Computed values

We ran r2SCAN meta-GGA on CaRh2PdC (P4/mmm, #123) and found that its elastic stiffness C11 is 323 GPa, its elastic stiffness C12 is 136 GPa, its elastic stiffness C13 is 107 GPa, its elastic stiffness C33 is 233 GPa, its elastic stiffness C44 is 45.0 GPa and its elastic stiffness C66 is 95.1 GPa.
We ran r2SCAN meta-GGA on Mg2NiAuN (P4/mmm, #123) and found that its elastic stiffness C11 is 172 GPa, its elastic stiffness C12 is 56.1 GPa, its elastic stiffness C13 is 87.6 GPa, its elastic stiffness C33 is 305 GPa, its elastic stiffness C44 is 57.4 GPa and its elastic stiffness C66 is 56.4 GPa.